According to r²SCAN, Au3Mg2Sc (P-3m1) has a volume of 18.1 Å³/atom.